{"compound": "AuPbO2", "space_group": "P63/mmc, No. 194", "system": "+1.6% uniaxial strain along [0001]", "method": "PBEsol", "density of states within about 0.2 eV of the Fermi energy [states/eV per atom]": 0.369, "energy difference ΔE with respect to the unstrained lattice [meV atom⁻¹]": 1.786, "uniaxial tensile stress (negative in compression) [GPa]": 1.966}
{"compound": "TaWMoP3", "space_group": "Amm2, No. 38", "method": "WC", "density of states within about 0.2 eV of the Fermi energy [states/eV per atom]": 0.417}
{"compound": "Na2Ti2Sb2O", "space_group": "I4/mmm, No. 139", "system": "+3.6% biaxial strain in the (110) plane", "method": "PBE", "density of states within about 0.2 eV of the Fermi energy [states/eV per atom]": 0.511, "largest local magnetic moment (spin contribution) [μ_B]": 0.000, "energy difference ΔE with respect to the unstrained lattice [meV atom⁻¹]": 11.79, "⟨σ∥⟩ (tension positive) [GPa]": 2.463}
{"compound": "WTiSe2Te2", "space_group": "P-6m2, No. 187", "method": "LDA", "density of states within about 0.2 eV of the Fermi energy [states/eV per atom]": 0.469}
{"compound": "Hf2TiSe4Te2", "space_group": "P3m1, No. 156", "system": "+0.8% biaxial strain in the (0001) plane", "method": "r2SCAN+D3(BJ)", "remark": "doubtful", "density of states within about 0.2 eV of the Fermi energy [states/eV per atom]": 0.136}
{"compound": "PtAuNi2Si2", "space_group": "P3m1, No. 156", "method": "LDA", "density of states within about 0.2 eV of the Fermi energy [states/eV per atom]": 0.362}
{"compound": "SnPb2Ge3", "space_group": "I-4m2, No. 119", "system": "+1.5% biaxial strain in the (001) plane", "method": "r2SCAN+D3(BJ)", "density of states within about 0.2 eV of the Fermi energy [states/eV per atom]": 0.132}
{"compound": "Ag5CuSn2", "space_group": "Pm, No. 6", "method": "r2SCAN+SOC", "density of states within about 0.2 eV of the Fermi energy [states/eV per atom]": 0.260}